Simulation summary

- Ru self-diffusion along the Σ13 (31-40)[0001] symmetric tilt grain boundary in hcp Ru: r2SCAN (remark: this method missed its lab check) E_m(V_Ru) along [0001] 1.08 eV, E_m(V_Ru) along [5-720] 1.25 eV, diffusion barrier of the Ru self-interstitial along [0001] 0.59 eV